{"compound": "orthorhombic ScInTe3 (scandium indium telluride)", "space_group": "Cmc2_1, No. 36", "system": "(0 1 0) facet, outermost layer Te, subsurface Te and In", "method": "r2SCAN+rVV10", "cleavage energy [meV/Å²]": 16.9, "tensile surface stress averaged over directions [N/m]": 0.0}
{"compound": "monoclinic CrTi2S6 (chromium titanium sulfide)", "space_group": "C2/m, No. 12", "system": "(2 0 -1) facet, outermost layer 3 S, subsurface CrTi2", "method": "r2SCAN+rVV10", "cleavage energy [meV/Å²]": 20.7, "tensile surface stress averaged over directions [N/m]": 0.3}
{"compound": "trigonal Ge2As2Te5(0001)", "space_group": "P-3m1, No. 164", "system": "outermost layer Te, subsurface As", "method": "r2SCAN+rVV10", "cleavage energy [meV/Å²]": 20.7, "tensile surface stress averaged over directions [N/m]": 0.3}
{"compound": "m-TaS3(1 0 -1)", "system": "outermost layer S, subsurface 2 S", "method": "r2SCAN+rVV10", "cleavage energy [meV/Å²]": 24.2, "tensile surface stress averaged over directions [N/m]": 0.1}
{"compound": "HfGe2F8", "space_group": "C2/m", "system": "(001) surface, ending in Ge over F", "method": "r2SCAN+rVV10", "cleavage energy [meV/Å²]": 15.4, "tensile surface stress averaged over directions [N/m]": 0.1}
{"compound": "trigonal Mg2Al2Se5 (magnesium aluminum selenide)", "space_group": "P-3m1, No. 164", "system": "(0001) facet, outermost layer Se, subsurface Al", "method": "r2SCAN+rVV10", "cleavage energy [meV/Å²]": 15.0, "tensile surface stress averaged over directions [N/m]": 0.1}
{"compound": "monoclinic V2O5 (vanadium oxide)", "space_group": "C2/m, No. 12", "system": "(0 0 1) facet, outermost layer O, subsurface V", "method": "r²SCAN", "cleavage energy [meV/Å²]": 15.7, "tensile surface stress averaged over directions [N/m]": 0.5}
{"compound": "Ta2PdS6", "space_group": "C2/m", "system": "(20-1) surface, ending in S over 2 S", "method": "r2SCAN+rVV10", "cleavage energy [meV/Å²]": 24.1, "tensile surface stress averaged over directions [N/m]": 0.2}
{"compound": "trigonal WSeS(0001)", "space_group": "P-3m1, No. 164", "system": "outermost layer Se, subsurface W, Se and S", "method": "r2SCAN+rVV10", "cleavage energy [meV/Å²]": 25.7, "tensile surface stress averaged over directions [N/m]": 0.0}
{"compound": "monoclinic Nb2PdS6 (niobium palladium sulfide)", "space_group": "C2/m, No. 12", "system": "(2 0 -1) facet, outermost layer S, subsurface 2 S", "method": "r2SCAN+rVV10", "cleavage energy [meV/Å²]": 24.6, "tensile surface stress averaged over directions [N/m]": 0.2}
{"compound": "triclinic NiSb2F12(0 0 1)", "space_group": "P-1, No. 2", "system": "outermost layer F, subsurface F, F and Sb", "method": "r2SCAN+U+rVV10", "cleavage energy [meV/Å²]": 18.9, "tensile surface stress averaged over directions [N/m]": 0.0}
{"compound": "triclinic ordered GeSe0.25S0.75(0 0 1)", "space_group": "P-1, No. 2", "system": "outermost layer 2 Ge, subsurface SeS", "method": "r2SCAN+rVV10", "cleavage energy [meV/Å²]": 31.4, "tensile surface stress averaged over directions [N/m]": 0.0}